Simulation summary

1. P1 Sc1 Te1 (space group P4/nmm): DFT (r2SCAN) density 4.867 g/cm³, mean distance to the nearest neighbour 2.764 Å, lattice constant a 3.644 Å, lattice constant c 10.46 Å, mean distance from the P site to its 8 nearest neighbours 2.671 Å
2. MgHfNi4 (space group F-43m), -1.2% biaxial strain in the (001) plane: DFT (r2SCAN) density 9.470 g/cm³, mean distance to the nearest neighbour 2.494 Å, shortest distance from Mg to its first shell of neighbours 2.778 Å, longest distance from Mg to its first shell of neighbours 2.921 Å, strain normal to the (001) plane 1.308 %
3. Cu7 Ni1 (space group Fm-3m): DFT (PBEsol) density 9.297 g/cm³, mean distance to the nearest neighbour 2.514 Å, lattice constant a 7.112 Å, mean distance from the Ni site to its 12 nearest neighbours 2.514 Å
4. Ge1 Ni1 S3 (space group P-31m): r2SCAN+rVV10 density 4.022 g/cm³, mean distance to the nearest neighbour 2.248 Å, lattice constant a 5.877 Å, lattice constant c 6.280 Å, mean distance from the Ni site to its 6 nearest neighbours 2.370 Å
5. Nb5W4Co (space group P4/mmm): DFT (r2SCAN) (remark: not the ground state; doubtful) density 12.80 g/cm³, mean distance to the nearest neighbour 2.759 Å, lattice constant a 3.210 Å, lattice constant c 15.86 Å, mean distance from the Co site to its 8 nearest neighbours 2.707 Å
6. As2 Cs3 Na3 (space group P3m1): hybrid DFT (HSE06) density 3.220 g/cm³, mean distance to the nearest neighbour 3.245 Å, lattice constant a 5.220 Å, mean distance from the As site to its first shell of neighbours 3.326 Å
7. Ag1 Bi1 Sr2 (space group P4/mmm), P4/mmm order with 33% unlike pairs: DFT (r2SCAN) density 6.258 g/cm³, mean distance to the nearest neighbour 3.483 Å
8. Ge3 Hf4 Si5 (space group Cm): DFT (r2SCAN) density 8.829 g/cm³, mean distance to the nearest neighbour 2.597 Å, lattice constant a 7.408 Å, lattice constant b 7.343 Å, lattice constant c 7.642 Å, β of the conventional cell 104.0 °
9. S2 Se2 Ta1 W1 (space group R3m): rev-vdW-DF2 density 8.226 g/cm³, mean distance to the nearest neighbour 2.490 Å, lattice constant a 3.313 Å, lattice constant c 37.38 Å, mean distance from the W site to its 6 nearest neighbours 2.496 Å
10. Cl6 K1 Na1 Np1 (space group Cm): DFT (PBEsol) density 3.204 g/cm³, mean distance to the nearest neighbour 2.658 Å, lattice constant a 12.30 Å, lattice constant b 7.292 Å, lattice constant c 7.079 Å, β of the conventional cell 123.3 °
11. GeF4 (space group C2/c): HSE06+D3 density 3.148 g/cm³, mean distance to the nearest neighbour 1.690 Å, β of the conventional cell 117.0 °, mean distance from the Ge site to its 4 nearest neighbours 1.690 Å [measured: GeF4 (phase not stated): density = 3.148 g/cm³ (78 K)]
12. Pb1 S3 Se1 Sn2 Zn1 (space group Cm): DFT (PBEsol) density 6.056 g/cm³, mean distance to the nearest neighbour 2.630 Å, lattice constant a 13.27 Å, lattice constant b 3.922 Å, lattice constant c 7.319 Å, β of the conventional cell 99.42 °